At the rev-vdW-DF2 level, HNMe2 adsorbed on bare θ-TaN(0001), ending in Ta (coverage 1.12 per nm², intact) (remark: the surface is metastable, as it has a lower form) shows a minimum N-Ta distance between adsorbate N and surface Ta of 2.34 Å.